DFT results

r2SCAN with HSE06 band edges predicts that diamond(111) covered by MoNi4 (remark: this method failed its lab check) has a barrier height ΦBn of 4.41 eV and a barrier height ΦBp of 0.89 eV.
HSE06 gives As_Si at the GaP/Si(001) heterointerface (1.69×10¹⁴ per cm²) a solute segregation energy ΔE_seg referenced to a bulk-like site in Si of -0.11 eV.